Computed values

When the reaction H2O(g) → OH* + H* (dissociative adsorption) at two neighbouring rebonded atoms at a step's foot (bare Si and bare Si) on clean, stepped (001) surface of silicon (2×1, SB steps, rebonded edge) (A = 4.73 nm² per surface cell) is calculated with transition-state theory on rev-vdW-DF2//r2SCAN+rVV10 (remark: r2SCAN+rVV10 missed its lab check on barriers; the steps were kept buckled, though a level form with spins is lower in some methods), the log10 of the gas-surface reaction rate in s⁻¹ per free site at a reactant gas pressure of 1 Torr and 1000 °C is 4.8.
We ran transition-state theory on ωB97M-V//r2SCAN+rVV10 with a CCSD(T) cluster correction on the ligand transfer F* + SiCl2(CH3)2 → Cl* + SiFCl(CH3)2, which hands Cl to a top Si atom (originally bonded to 3 O and 1 F) on amorphous SiO2 with 4.1 F/nm² (surface area of 1.45 nm² per cell) (remark: r2SCAN+rVV10 missed its lab check on barriers; one patch of a glass that a learned potential made) and found that its log10 of the rate of passing over the activation barrier in s⁻¹ per available site, gas reactant at 1 Torr, 150 °C is -18.8, its log10 of the rate of passing over the activation barrier in s⁻¹ per available site, gas reactant at 1 Torr, 250 °C is -15.2, its log10 of the rate of passing over the activation barrier in s⁻¹ per available site, gas reactant at 1 Torr, 350 °C is -12.7, its common logarithm of the elementary-step rate constant in s⁻¹ at 150 °C, referenced to the adsorbed state is -13.2, its common logarithm of the elementary-step rate constant in s⁻¹ at 250 °C, referenced to the adsorbed state is -8.5 and its common logarithm of the elementary-step rate constant in s⁻¹ at 350 °C, referenced to the adsorbed state is -5.3.
When the reaction P(SiH3)3(g) + Cl* → P(SiH3)2* + SiH3Cl(g) (exchange with a surface group; the two bonds swap partners) at a surface Ge atom next to Si on chlorine-covered silicon (001) 2×1 surface (A = 2.36 nm² per surface cell) is calculated with transition-state theory on HSE06-D3(BJ)//r2SCAN+rVV10 (remark: not checked against measurements), the log10 of the gas-surface reaction rate in s⁻¹ per free site at a reactant gas pressure of 1 Torr and 400 °C is -5.0, the log10 of the gas-surface reaction rate in s⁻¹ per free site at a reactant gas pressure of 1 Torr and 600 °C is -4.1, the log10 of the gas-surface reaction rate in s⁻¹ per free site at a reactant gas pressure of 1 Torr and 800 °C is -3.5, the log10 of the gas-surface reaction rate in s⁻¹ per free site at a reactant gas pressure of 1 Torr and 1000 °C is -3.1, the log k (base 10, s⁻¹) referenced to the adsorbed state, T = 400 °C is 3.3 and the log k (base 10, s⁻¹) referenced to the adsorbed state, T = 600 °C is 4.7.